Simulation summary

| Compound | Space group | Case | Theory | Remark | Result |
|---|---|---|---|---|---|
| alpha-Al2O3 | R-3c | Si on Al's site next to a vacancy of O, charge -2, spin 1/2, about C1 symmetry, nucleus: O with 3 Al at 1.78 to 1.85 Å, 2.37 Å from the atom with the most spin | HSE06 | - | isotropic hyperfine interaction with the oxygen-17 nucleus -82.1 MHz; anisotropic part b of the ¹⁷O hyperfine interaction (A∥ = a_iso + 2b) -10.7 MHz; local spin population from Voronoi analysis 0.081 electrons; s-orbital spin population in the atom's PAW sphere 0.009 electrons; l = 1 component of the spin population in the atom's PAW sphere 0.050 electrons |
| clean anatase TiO₂(101) | - | ligand transfer O* + SOCl2 → O-SOCl* + Cl*, which hands Cl to a top Ti atom (originally bonded to 5 O), 1.55 nm² cell | ωB97M-V//r2SCAN+rVV10 | not checked against measurements | barrier height measured from the adsorbed state 0.72 eV; transition-state energy relative to the separated reactants -0.17 eV; activation energy of the reverse reaction 1.21 eV; overall barrier (largest rise from any state to a later one) 0.72 eV |
| gas-phase dissociative ionization e⁻ + Zr(NMe2)(OH)2 → Zr(OH)2⁺ + NMe2 + 2 e⁻ | - | - | CCSD(T)//ωB97X-D3(BJ) | not checked against measurements | Eth (thermochemical, 0 K) 10.33 eV |
| zinc monoxide | - | substitutional As on the Zn site (As_Zn), charge +1 | PBEsol (partly with r2SCAN force constants) + T-matrix | not checked against measurements; the defect's scattering is probably a little low; a weak resonance can come from the cell's size; rough, as an atom is too loosely held to be harmonic; rough, as it relaxed to another structure than r2SCAN's; that move may be an artifact of one k-point | frequency of resonant phonon scattering 0.79 THz |
| indium monophosphide | - | substitutional Pb on the In site (Pb_In), charge +1, no free-carrier scattering, 1e20 defects/cm³ | HSE06 (partly with r2SCAN force constants) + T-matrix and Boltzmann transport | the same calculation in r2SCAN missed its lab check on dopants that give free carriers; the defect's scattering is probably a little low | κL at 200 K 43.9 W/mK; κL at 400 K 24.6 W/mK; κL at 600 K 17.0 W/mK |
| dissociation of adsorbed N₂O into adsorbed NO and N on Ru(0001) at an EtCp precoverage of 1.9 nm⁻² | - | 1.59 nm² cell | r2SCAN+rVV10//rev-vdW-DF2 | not checked against measurements | reaction energy with each species adsorbed separately -1.84 eV |
| Cu | Fm-3m | F-P pair (F on Cu's site and P on Cu's site), 108-site supercell, 3.93 Å apart, on lattice sites 4.37 Å apart, sharing 2 host neighbours | r2SCAN | this method missed its lab check on indium's pairs in Cu and Ag | Eb (positive if bound) -0.010 eV |
| ordered Hf₀.₅Zr₀.₅O₂ | Pc, monoclinic | substitutional N on the O site (N_O), polar orthorhombic phase, Hf and Zr in alternate (001) planes, charge +3, on the O site with 2 Zr at 2.04 to 2.16 Å and 1 Hf at 2.13 Å | r2SCAN | such values missed their lab check, which had only other elements | initial-state ΔBE(Zr 3d) vs. defect-free crystal (single atom at r = 2.1 Å from defect center) 0.39 eV; initial-state ΔBE(Zr 3d) vs. defect-free crystal (single atom at r = 3.1 Å from defect center) 0.39 eV; initial-state ΔBE(Zr 3d) vs. defect-free crystal (single atom at r = 3.5 Å from defect center) 0.58 eV |
| the reaction SiH2Cl2* → SiH2Cl* + Cl* on Si-terminated C54-TiSi2(111) precovered with 10.3 Cl per nm² | - | 1.36 nm² cell | harmonic transition-state theory on RPBE//rev-vdW-DF2 | the layer has a lower arrangement that the search missed; the surface itself rearranges; counts from the reactant's rearranged layer; may include a further rebuilding of the surface; only an estimate, as no saddle converged | log10 of the reactive sticking coefficient at 300 °C, neglecting site blocking by the layer -42.8 |
| (3 NH₂ + NH₃)/AlN(0001) with one adsorbate atop every surface Al | - | band of the rock of NH2 bonded to Al (mixed with the torsion of NH2 bonded to Al; the 2nd highest in wavenumber of 3 such; 2 modes per cell), 1.0 nm² cell | rev-vdW-DF2 | not checked against measurements; the slab has an unscreened polarization field | infrared band strength per cell for out-of-plane polarisation 0.0 km/mol |
| oxygen vacancy in amorphous In–Ga–Zn–O (In:Ga:Zn = 3:2:1) | - | 174-atom sample no. 6, Fermi level at the conduction band minimum, against ½O2 | HISS | a learned potential made the glass; not checked against measurements | formation energy at the most stable site in charge state +2 2.82 eV; formation energy at the most stable site in charge state 0 2.96 eV |
| F-43m GaAs containing 6.9×10²⁰ cm⁻³ of Si_Ga defects (3.12% of Ga sites) | - | periodic array of neutral dopants, at the undoped r2SCAN lattice, no spin-orbit coupling | LAK on r2SCAN geometries | the same calculation in HSE06 missed its lab check | computed Δ(EC − EV) of the pristine host with the same density n of jellium-compensated electrons -0.007 eV |
| aqueous-phase conversion of Si(OSiH₃)₃(OP(O)(OH)₂) and H₂O into Si(OH)(OSiH₃)₂(OP(O)(OH)₂) and SiH₃(OH) | - | undissociated molecules at 1 mol/L in pure water, no explicit solvent | ωB97M-V/SMD//B3LYP-D4 | checked against only a few measurements | Gibbs free energy change for the reaction at 25 °C 1.2 kJ/mol; reaction electronic energy 19.6 kJ/mol |
| Si–Si bond rupture in aqueous medium with OH⁻ as the etching species (silicon represented by the cluster Si(OH)₃–SiH₃) | - | no further explicit waters, etchant at 1 mol/L, associative path | r2SCAN-D4/SMD//B3LYP-D4 | this method missed its lab check; the change with temperature is unreliable; with so few waters the separated reactants lie too high, so the etchant seems too reactive | log10 of the Eyring rate constant per bond (s⁻¹) at 80 °C and 1 M etchant 4.1 |
| gas-phase reaction [Cd(OEt)2]2 → 2 Cd(OEt)2 | - | - | CCSD(T)//PBE0-D3(BJ) | not checked against measurements | 298 K dissociation enthalpy 160.1 kJ/mol |
| Cl-passivated Ge(111) | - | reaction SiH2Cl2(g) + Cl* → H* + SiHCl3(g) (exchange with a surface group; the two bonds swap partners) at a surface Ge atom, 1.25 nm² cell | transition-state theory on rev-vdW-DF2//r2SCAN+rVV10 | not checked against measurements | log10 of the rate in s⁻¹ per unoccupied site for gas-phase reactant at 1 Torr crossing the barrier at 300 °C -12.8; log10 of the rate in s⁻¹ per unoccupied site for gas-phase reactant at 1 Torr crossing the barrier at 400 °C -10.7; log10 of the rate in s⁻¹ per unoccupied site for gas-phase reactant at 1 Torr crossing the barrier at 500 °C -9.2; lg(k/s⁻¹), adsorbed state → TS, at 300 °C -3.7; lg(k/s⁻¹), adsorbed state → TS, at 400 °C -1.5; lg(k/s⁻¹), adsorbed state → TS, at 500 °C 0.2 |